r2SCAN+rVV10 gives the reaction Si-H* + SiMe3Cl → Si-SiMe3* + HCl (ligand exchange on a hydrogen-ended surface) on Si(100)-(2×1)-H with singly H-terminated dimer atoms (1.18 nm² cell) a ZPE contribution to the surface reaction barrier Ea, referenced to the adsorbed reactant of -0.07 eV, a zero-point correction to ETS, with the separated reactants as the zero of energy of -0.05 eV, a zero-point correction to E_ads before reaction of 0.02 eV and a ΔZPE of reaction (separated reactants → separated products) of -0.03 eV.